DFT results

ordered RbCsSe1.5S1.5 [#8] was studied in PET-MAD-S 1.6 (machine-learned potential), where its Hill shear modulus equals 8.52 GPa, its E_Hill equals 21.46 GPa, its ν (Hill average) equals 0.260, its longitudinal sound velocity vl (polycrystalline) equals 2.663 km/s, its S-wave velocity of the polycrystalline material equals 1.517 km/s and its elastic Debye temperature θD equals 154.1 K.
GeSiN2O [#4] was studied in PBE, where its lattice constant a equals 5.410 Å, its b-axis lattice constant equals 5.029 Å, its lattice parameter c equals 5.429 Å, its ρ_calc equals 3.641 g/cm^3, its mean distance to the closest neighbouring atom equals 1.707 Å and its angle β between the conventional lattice vectors a and c equals 116.7 deg.
BaPd2PGe [#99] was studied in rVV10, where its mean atomic volume equals 21.1 Å^3/atom.
A two-dimensional crystal of InScS3 (at the lattice parameters of BiScS3) was studied in PBE+D3(BJ), where its CBM depth below vacuum equals 5.77 eV.
umangite (Cu3Se2) was studied in r2SCAN+D3(BJ)-ATM, where its D(E) averaged from about 0.2 eV below to about 0.2 eV above EF equals 0.842 states/eV per atom.
W3Mo [P2/m] was studied in PBE, where its mean atomic volume equals 16.0 Å^3/atom.
Er2NiAl6Si4 [#166] was studied in PBE, where its mean atomic volume equals 18.8 Å^3/atom.
WC-type molybdenum phosphide (biaxially strained by -2% in the (0001) plane) was studied in r2SCAN, where its D(E) averaged from about 0.2 eV below to about 0.2 eV above EF equals 0.329 states/eV per atom and its average Fermi velocity equals 7.099 10⁵ m/s.